formula; symmetry; method; calculated band gap [eV]; experiment
MgKAsO4; P6_3; r²SCAN; 4.6; -
Sn(BF4)2; Fm-3m; HSE06+D3; 7.4; -
Cu2TlSbS4; C222_1; HSE; 1.2; -
ilmenite-type TlSbO3; R-3; HSE06+D3; 3.4; -
MgPt3O6; R3; HSE; 2.1; -
GeI2Br2; F-43m; HSE; 1.9; -
Mg2SrN2; Pnma; HSE; 3.1; -
Hf2TeSe; P-6m2; r2SCAN+rVV10; 0.0; -
Cd2ZnGa3As3S3; Pmm2; HSE; 1.3; -
SnGeTe2; R3m; HSE06 with spin-orbit coupling; 0.4; -
MnZnS2; P-4m2; r2SCAN+rVV10; 2.5; -
aluminum antimonate; I4_1md; HSE; 3.6; -
In6WO12; R-3; HSE; 3.7; -
Al9Mn6Si; P4/mmm; r²SCAN; 0.0; -
AlMnRh2; Fm-3m; r²SCAN; 0.0; -
Al3AsSe3; R3m; DD-RSH-CAM with spin-orbit coupling; 2.1; -
olivine-type Mg2GeSe4; -; HSE; 2.4; band gap 2.02 eV (orthorhombic, single crystal)
GaZnCaSi5As2; P-3m1; HSE; 0.9; -
Fe2MnGeO6; R3; r2SCAN+U; 1.2; -
Cd3Au4Ta3; P4/mmm; GGA-PBEsol; 0.0; -
V2Al2S5; R3m; r2SCAN+rVV10; 0.8; -
Ta2Zr3Hf2ZnO16; P1; HSE; 4.7; -
zinc disulfide; Pa-3; HSE; 2.5; band gap 2.7 eV
SrBa5Te2O12; I4_1/a; HSE; 5.4; -